Q: What does r2SCAN meta-GGA give for Fe4CoPt3 (I4/mmm)?
A: The DOS near E_F (about ±0.2 eV) is 0.800 states/eV per atom, the electron spin polarization in an energy window around E_F is -69.04 % and the largest atomic spin magnetic moment is 3.247 μB.

Q: What does DFT (PBEsol) give for a (010) thin film of Ta5Ru (approx. thickness: 14 Å, orientation: {110} (parent cubic basis), substitution: Nb for outermost Ta)?
A: The DOS near E_F (about ±0.2 eV) is 0.889 states/eV per atom.

Task: estimate the r2SCAN meta-GGA result for a (100) slab of LaYBC2 (I4mm) (d_slab = 5.6 Å).
Answer: DOS near E_F (about ±0.2 eV) 0.606 states/eV per atom

Q: What does r2SCAN meta-GGA give for ZrSeTe (P21/m)?
A: The DOS near E_F (about ±0.2 eV) is 0.083 states/eV per atom.

Q: What does r2SCAN+D3(BJ)+SOC give for a (110) slab of Au3Ag2 (P4/m) (d_slab = 18.0 Å)?
A: The DOS near E_F (about ±0.2 eV) is 0.251 states/eV per atom.

Q: What does DFT-LDA give for a (11-20) slab of Fe6Co (R-3) (d_slab = 5.2 Å)?
A: The DOS near E_F (about ±0.2 eV) is 1.200 states/eV per atom, the electron spin polarization in an energy window around E_F is -47.86 % and the largest atomic spin magnetic moment is 2.867 μB.

Q: What does DFT-LDA give for a sheet of TiZrTaSe6 (R3) (2 layers)?
A: The DOS near E_F (about ±0.2 eV) is 0.459 states/eV per atom.

Task: estimate the DFT (PBEsol) result for a (110) slab of WPt4 (I4/m) (d_slab = 8.8 Å).
Answer: DOS near E_F (about ±0.2 eV) 0.886 states/eV per atom

Q: What does r2SCAN meta-GGA give for the (110) surface of AgCuAl3 (I4mm) (11.9 Å film) (remark: doubtful)?
A: The DOS near E_F (about ±0.2 eV) is 0.464 states/eV per atom.

Q: What does r2SCAN+SOC give for the (100) surface of Sr2CaZn9 (C2/m) (13.5 Å film)?
A: The DOS near E_F (about ±0.2 eV) is 0.475 states/eV per atom.

Q: What does SCAN+rVV10 give for a (10-10) slab of TiTaAl (P6_3/mmc) (d_slab = 7.9 Å)?
A: The DOS near E_F (about ±0.2 eV) is 0.849 states/eV per atom.

Task: estimate the HSE06 hybrid DFT result for a (100) slab of MgMnP (P4/nmm) (d_slab = 7.4 Å).
Answer: DOS near E_F (about ±0.2 eV) 0.142 states/eV per atom, electron spin polarization in an energy window around E_F -28.76 % and largest atomic spin magnetic moment 3.858 μB

Q: What does HSEsol give for a (10-10) slab of Y2ZrIr3 (P6_3/mmc) (d_slab = 4.9 Å)?
A: The DOS near E_F (about ±0.2 eV) is 0.711 states/eV per atom.

Q: What does optB88-vdW give for RhPd (P3m1)?
A: The DOS near E_F (about ±0.2 eV) is 1.711 states/eV per atom and the ⟨v_F⟩ is 2.761 10⁵ m/s.

Q: What does rev-vdW-DF2 give for Mg3Ni2In2 (R-3m)?
A: The DOS near E_F (about ±0.2 eV) is 0.332 states/eV per atom.

Q: What does DFT (PBEsol) give for a (10-10) slab of Y2PtAs2 (P6_3mc) (d_slab = 14.7 Å)?
A: The DOS near E_F (about ±0.2 eV) is 0.435 states/eV per atom.

Q: What does DFT-LDA give for RuIr (Pmma)?
A: The DOS near E_F (about ±0.2 eV) is 0.918 states/eV per atom and the ⟨v_F⟩ is 4.948 10⁵ m/s.

Q: What does r2SCAN meta-GGA give for a (110) thin film of HfFeRhAl (approximately 9 Å thick, with Ga on the outermost Al sites)?
A: The DOS near E_F (about ±0.2 eV) is 0.452 states/eV per atom, the electron spin polarization in an energy window around E_F is -7.28 % and the largest atomic spin magnetic moment is 2.283 μB.

Q: What does r2SCAN meta-GGA give for the (101) surface of Ru4FeIr4 (I4/mmm) (13.6 Å film)?
A: The DOS near E_F (about ±0.2 eV) is 1.072 states/eV per atom, the electron spin polarization in an energy window around E_F is -3.85 % and the largest atomic spin magnetic moment is 3.187 μB.

Task: estimate the DFT (PBEsol) result for a (100) slab of CuIn5 (I4/mcm) (d_slab = 10.4 Å).
Answer: DOS near E_F (about ±0.2 eV) 0.464 states/eV per atom

Task: estimate the DFT (PBEsol) result for a (10-10) slab of Pt2Ag (P-3m1) (d_slab = 11.9 Å).
Answer: DOS near E_F (about ±0.2 eV) 1.037 states/eV per atom

Q: What does MS-PBEl give for the (0001) surface of RuPt2Al4 (R-3m) (13.7 Å film)?
A: The DOS near E_F (about ±0.2 eV) is 0.375 states/eV per atom.

Q: What does r2SCAN+SOC give for a (010) slab of Pd3AgTe (P2_1/m) (d_slab = 9.4 Å)?
A: The DOS near E_F (about ±0.2 eV) is 0.424 states/eV per atom.

Task: estimate the DFT (PBEsol) result for the (100) surface of Cu2O (P43212) (3.7 Å film) (remark: doubtful: a label or description may not fit the structure that was computed).
Answer: DOS near E_F (about ±0.2 eV) 0.536 states/eV per atom

Q: What does DFT (PBEsol) give for a (10-10) slab of CoPt2 (P-62m) (d_slab = 12.6 Å)?
A: The DOS near E_F (about ±0.2 eV) is 1.181 states/eV per atom, the electron spin polarization in an energy window around E_F is -59.91 % and the largest atomic spin magnetic moment is 2.077 μB.

Q: What does HSE06 hybrid DFT give for a (100) thin film of Ti2RuSi2 (roughly 9 angstroms thick, using the ordered phase's crystallographic axes, outermost titanium atoms replaced by vanadium)?
A: The DOS near E_F (about ±0.2 eV) is 0.507 states/eV per atom.

Q: What does r2SCAN meta-GGA give for a (100) slab of MoRu (C2) (d_slab = 14.0 Å)?
A: The DOS near E_F (about ±0.2 eV) is 1.003 states/eV per atom.

Task: estimate the HSE12s+SOC result for BaRh2GeP (I4mm).
Answer: DOS near E_F (about ±0.2 eV) 0.315 states/eV per atom

Q: What does r2SCAN meta-GGA give for Fe2CoNi4 (R3m)?
A: The DOS near E_F (about ±0.2 eV) is 0.934 states/eV per atom, the electron spin polarization in an energy window around E_F is -70.54 % and the largest atomic spin magnetic moment is 2.887 μB.

Task: estimate the DFT (PBEsol) result for a (001) thin film of Fe3Co4 (approx. thickness: 10 Å, orientation: {100} (parent cubic basis), substitution: Mn for outermost Co).
Answer: DOS near E_F (about ±0.2 eV) 0.583 states/eV per atom, electron spin polarization in an energy window around E_F -32.11 % and largest atomic spin magnetic moment 3.620 μB

Q: What does HSE06 hybrid DFT give for Cr3Rh4 (C2/m)?
A: The DOS near E_F (about ±0.2 eV) is 0.739 states/eV per atom.

Q: What does r2SCAN meta-GGA give for Au5Ag4Zn (P4/mmm)?
A: The DOS near E_F (about ±0.2 eV) is 0.242 states/eV per atom.